TASK gives Cd4OF6 (space group P42/nmc, #137) a calculated TASK lowest direct band gap minus fundamental band gap of 0.03 eV.

r²SCANh gives Ag16Zn8HfSi7O32 (space group P1, #1) a calculated E_gap of 1.87 eV.